crystal; space group; case; functional; result
Ca2(Se2O5)(SeO3); P-1; -; r2SCAN+U, scaled to measurement; r²SCAN+U emission energy E_em of Mn²⁺ 2.00 eV
MgAu2(SO4)4; Fdd2; -; DFT-HSE06; magnetization M 0.00 Bohr magnetons per atom
ZnGaAlTe4; I-4; (1 0 1)-oriented surface; DFT-r2SCAN; surface energy per unit area 0.36 J/m^2
c-Zr3N4; I-43d; (100) surface; DFT-r2SCAN; surface energy per unit area 2.10 J/m^2
Ca3Co16SnO32; R3m; -; r2SCAN+U; enthalpy of formation -1.38 eV/atom
NbPd2Pt; Pmmn; -; DFT-r2SCAN; incompressibility 228 GPa
TiTaC2; P4/mmm; isolated Si impurity; DFT-r2SCAN; "heat of solution of silicon on the carbon sublattice 2.77 eV; C-site substitutional solution enthalpy of Si at solute saturation 3.24 eV; relaxation volume of Si on the C site 10.4 Å^3"
Zr2Ga3C4; P6_3/mmc; -; DFT-r2SCAN; "D_calc 6.52 g/cm³; E_hull (compound itself excluded from the hull) 252 meV per atom; cohesive energy E_c 5.80 eV/atom; total DOS at the Fermi energy 0.12 per eV per atom"